Calculated properties

An O atom (bonded to 1 In and 2 Ga; 3.18 Å from the defect) at an O vacancy holding one H (charge +1; as H on metal; the missing O was bonded to 4 In; nearest metals In at 2.1 Å, In at 2.2 Å, In at 2.3 Å, Ga at 3.3 Å and In at 3.6 Å) in amorphous In-Ga-O with In:Ga = 1:2 was studied in LAK on r2SCAN geometries (remark: such values missed their lab check; a learned potential made the glass), where its oxygen-17 quadrupolar coupling C_Q equals 4.65 MHz.
the gas-phase oxidative addition RhCp + H2O → RhHCp(OH) was studied in transition-state theory with Eckart tunneling on r2SCAN-D4//ωB97X-D3(BJ) (remark: the same calculation in ωB97M-V missed its lab check on rates; needs a change of spin, so may be far slower; may be far slower at low pressure), where its log₁₀ k$_{∞}$ at 100 °C (singlet PES, k$_{∞}$ in cm³ molec⁻¹ s⁻¹) equals -11.9, its log₁₀ k$_{∞}$ at 200 °C (singlet PES, k$_{∞}$ in cm³ molec⁻¹ s⁻¹) equals -12.1, its log₁₀ k$_{∞}$ at 300 °C (singlet PES, k$_{∞}$ in cm³ molec⁻¹ s⁻¹) equals -12.2 and its log₁₀ k$_{∞}$ at 400 °C (singlet PES, k$_{∞}$ in cm³ molec⁻¹ s⁻¹) equals -12.3.